Within optB88-vdW//rev-vdW-DF2, *CH3CH2C(O)CHCHCHCH + *O → *CH3CH2C(O)CHCHCCH + *OH on Mo(110) (remark: not checked against measurements) is found to have a reaction energy (each species adsorbed separately) of 0.49 eV.
the reaction SiH3SiH2SiH2* → SiH3SiH2* + SiH2* on Si-terminated C54-TiSi2(111) was studied in RPBE//rev-vdW-DF2 (remark: not checked against measurements), where its reaction energy (each species adsorbed separately) equals -0.28 eV.